Formula & Symmetry & Functional & Computed minimum direct band gap [eV] & Bandgap calculated with spin–orbit coupling (SOC) [eV] \\
\hline
monoclinic LaTaO4 & P21/c & HSE06 & 5.18 & 5.02 \\